Calculated properties

At the HSE06 level, a Zn_Fe center in tetragonal MnFeSi₂ in P4/mmm (sublattice concentration 1/8) shows a substitution energy of 0.16 eV.
At the SevenNet-l3i5 (machine-learned potential) level, a Bi_Zr center (site 2 of 3) in trigonal Zr₃S₂Te₄ in P3m1 (sublattice concentration 1/12) (remark: doubtful: it includes the strain energy of another functional's geometry) shows a substitution energy of 2.73 eV.